Simulation summary

* TaWC (P3m1): GGA-PBEsol softest optical mode frequency at q = 0 (negative if unstable) 145.7 1/cm, phonon-limited in-plane resistivity ρab at room temperature 11.75 micro-ohm cm, phonon-limited electrical resistivity ρc at room temperature 9.013 micro-ohm cm, electron-phonon coupling constant λ 0.326, electron mean free path λ (300 K) 10.69 nm
* trigonal hafnium tungsten aluminum carbide (Hf3WAl2C2) (P3m1, #156), constrained to the Ti3WAl2C2 lattice: GGA-PBEsol ⟨dNN⟩ 2.283 Å, mean distance between the hafnium site and the 3 closest atoms 2.157 Å